1. orthorhombic BaPd (111) deposited on orthorhombic magnesium niobate (100): r²SCAN+rVV10 with HSE06 band edges (remark: this method failed a lab check: a barrier's change between two metals on one substrate) electron barrier 0.45 eV, hole barrier 4.73 eV
2. Mo₃Co electrode on a-HfO₂: r²SCAN (remark: a learned potential made the glass) work function of the parted electrode 4.121 eV, unrelaxed work of separation 2.684 J/m²